Calculated properties

Compound & Symmetry & System & Method & Superconducting temperature with 0.1 holes per atom in r2SCAN [K] & Superconducting temperature by anisotropic theory with 0.1 holes per atom in r2SCAN [K] & Electron-phonon coupling λ with 0.1 holes per atom in r2SCAN & Logarithmic mean energy of the phonons that couple with 0.1 holes per atom in r2SCAN [meV] \\
\hline
Li2Pb2Te3 & R-3m, #166 & carriers: holes, per-atom: 0.1 & DFT (r2SCAN) & 3.1 & 3.5 & 0.76 & 7.1 \\
HgTe2 & P3_221, #154 & carriers: holes, per-atom: 0.1 & DFT (r2SCAN) & 3.9 & 4.4 & 0.95 & 5.5 \\
c-boron phosphide & - & carriers: holes, per-atom: 0.1 & DFT (r2SCAN) & 2.3 & 2.1 & 0.39 & 60.9 \\
chalcopyrite copper indium sulfide & - & carriers: holes, per-atom: 0.1 & DFT (r2SCAN) & 0.0 & 0.0 & 0.17 & 13.4 \\